Simulation summary

Crystal	Case	Functional	Remark	Result
m-ZrO₂(010) with TiN(001) top and bottom electrodes and 5.5 additional O atoms per nm²	Ti atom (bonded to 5 N at 1.96 to 2.16 Å and 1 O at 2.16 Å; bonded to the added O; 2.2 Å into the electrode from the electrode's other outer plane) at O on N's site (4.3 Å into the electrode from the electrode's outer plane) in a stack	r2SCAN ΔSCF	atoms' shifts narrowly missed their lab check; one small model of the interface	core-level Ti 2p3/2 binding energy (from the Fermi level, calibrated to one measured line) 455.34 eV; core-level Ti 2p binding-energy shift (relative to the mean line inside the electrode without the defect) 0.30 eV
(2×1)-reconstructed Si(100) surface with one Si–OH and one Si–H per dimer, all Si–OH on the same side of the row	Ti atom (bonded to 4 Br, and to O of the surface) of intact adsorbed TiBr4, surface coverage 0.85 nm⁻²	HSE06 ΔSCF on r2SCAN+rVV10 geometries	its lab check passed, but had no case like this; the surface is metastable, as it has a lower form; its calibration, in a metal, may not carry over; less sure, as electrons probably drifted into a level that the hole pulls down; less sure for a transition metal in a compound	core-level Ti 2p3/2 binding energy (from the vacuum level of the adsorbate-free surface, calibrated to one measured line) 461.52 eV
clean Pd(111)	Ti atom (in Cl3Ti; bonded to 3 Cl, and to 3 Pd of the surface) of the adsorbed product of the step TiCl4 → TiCl3* + Cl*, surface coverage 0.95 nm⁻²	RPBE ΔSCF on r2SCAN+rVV10 geometries	its lab check passed, but had no case like this; its calibration, in a metal, may not carry over; the product may have lower forms; less sure for a transition metal in a compound	core-level Ti 2p3/2 binding energy (from the Fermi level, calibrated to one measured line) 455.18 eV
H:Si₀.₅Ge₀.₅(100)-(2×1) with both atoms of every dimer singly H-terminated	Ti atom (in Cl3Ti; bonded to 3 Cl, and to Si of the surface) of the adsorbed product of the step Si-H* + TiCl4 → Si-TiCl3* + HCl, surface coverage 0.82 nm⁻²	r2SCAN ΔSCF on r2SCAN+rVV10 geometries	its lab check passed, but had no case like this; one random arrangement of the alloy; its calibration, in a metal, may not carry over; the product may have lower forms; less sure, as electrons probably drifted into a level that the hole pulls down; less sure for a transition metal in a compound	core-level Ti 2p3/2 binding energy (from the vacuum level of the adsorbate-free surface, calibrated to one measured line) 460.87 eV
TiN(111), with a full layer of NH in the places of the next N	surface Ti atom (bonded to 3 N, and to O of the adsorbate; 0.7 Å above the adsorbate-free surface's top heavy atom) beside reacted H2O2 (split into O (on Ti) and H2O (with no bond to the surface)), coverage 1.08 per nm²	PBEsol ΔSCF on r2SCAN+rVV10 geometries	its lab check passed, but had no case like this; an idealized termination; its calibration, in a metal, may not carry over; other products may be lower	core-level Ti 2p3/2 binding energy (from the Fermi level, calibrated to one measured line) 455.16 eV
a-SiO₂ between two TiN(001) contacts (1.7 extra O/nm²)	Ti atom (bonded to 5 N at 2.01 to 2.16 Å and 1 F at 2.21 Å; bonded to the added F; in the electrode's outer plane) at F on O's site (2.0 Å into the amorphous SiO2 from the electrode's outer plane) in a stack	r2SCAN ΔSCF	atoms' shifts narrowly missed their lab check; one small model of the interface	core-level Ti 2p3/2 binding energy (from the Fermi level, calibrated to one measured line) 455.38 eV; core-level Ti 2p binding-energy shift (relative to the mean line inside the electrode without the defect) 0.29 eV
clean anatase TiO₂(101) surface	surface Ti atom (bonded to 5 O, and to F of the adsorbate; 0.8 Å below the adsorbate-free surface's top heavy atom) beside intact adsorbed HF, surface coverage 0.86 nm⁻²	r2SCAN ΔSCF on r2SCAN+rVV10 geometries	its lab check passed, but had no case like this; its calibration, in a metal, may not carry over; less sure for a transition metal in a compound	core-level Ti 2p3/2 binding energy (from the vacuum level of the adsorbate-free surface, calibrated to one measured line) 463.43 eV
bare Ti(0001)	surface Ti atom (bonded to 9 Ti, and to O of the adsorbate; level with the adsorbate-free surface's top heavy atom; one of 2 alike) beside the adsorbed product of the step H2O → OH* + H* (H2O dissociates at a bond to H), coverage 0.84 per nm²	PBEsol ΔSCF on r2SCAN+rVV10 geometries	its lab check passed, but had no case like this; the product may have lower forms	core-level Ti 2p3/2 binding energy (from the Fermi level, calibrated to one measured line) 453.82 eV; core-level Ti 2p3/2 binding-energy shift (relative to the substrate's own line) 0.08 eV
HfO₂ (amorphous) contacted on both sides by Ti₃AlC(001)	Ti atom (bonded to 1 O at 2.08 Å, 1 C at 2.10 Å and 4 Al at 2.73 to 3.08 Å; bonded to the added O; 1.8 Å into the electrode from the electrode's outer plane) at O on C's site (2.0 Å into the electrode from the electrode's outer plane) in a stack	LAK ΔSCF on r2SCAN geometries	atoms' shifts narrowly missed their lab check; one small model of the interface; the stack's own moments are left out	core-level Ti 2p3/2 binding energy (from the Fermi level, calibrated to one measured line) 454.28 eV; core-level Ti 2p binding-energy shift (relative to the mean line inside the electrode without the defect) 0.11 eV
orthorhombic Hf₀.₅Zr₀.₅O₂ thin film between (111)-oriented TiN electrodes	Ti atom (bonded to 3 N at 2.04 to 2.13 Å, 1 O at 2.25 Å and 1 Si at 2.57 Å; bonded to the added Si; in the electrode's outer plane that the polarization points towards) at Si on Zr's site (2.1 Å into the orthorhombic Hf0.5Zr0.5O2 from the electrode's outer plane that the polarization points towards) in a stack	r2SCAN ΔSCF	atoms' shifts narrowly missed their lab check; one small model of the interface; includes a wider rearrangement of the stack; atoms move off their sites; the stack's own moments are left out	core-level Ti 2p3/2 binding energy (from the Fermi level, calibrated to one measured line) 454.51 eV; core-level Ti 2p binding-energy shift (relative to the mean line inside the electrode without the defect) -0.61 eV
AlN(0001) with 3/4 ML of F (1 ML = one per top-layer Al atom)	Ti atom (bonded to 4 Cl, and to 2 F of the surface) of intact adsorbed TiCl4, surface coverage 1.00 nm⁻²	PBEsol ΔSCF on r2SCAN+rVV10 geometries	its lab check passed, but had no case like this; the slab has an unscreened polarization field; the slab's own field lowers the top's lines by roughly 0.55 eV against the substrate's; its calibration, in a metal, may not carry over; a bond of the surface opens; less sure, as electrons probably drifted into a level that the hole pulls down; less sure for a transition metal in a compound	core-level Ti 2p3/2 binding energy (from the vacuum level of the adsorbate-free surface, calibrated to one measured line) 464.43 eV
bare C54-TiSi2(001)	surface Ti atom (bonded to H and 8 Si, and to B of the adsorbate; level with the adsorbate-free surface's top heavy atom) beside intact adsorbed BH3, coverage 0.64 per nm²	r2SCAN ΔSCF on r2SCAN+rVV10 geometries	its lab check passed, but had no case like this; the thin slab distorts; the surface is metastable, as it has a lower form; its calibration, in a metal, may not carry over; a bond of the surface opens	core-level Ti 2p3/2 binding energy (from the Fermi level, calibrated to one measured line) 453.97 eV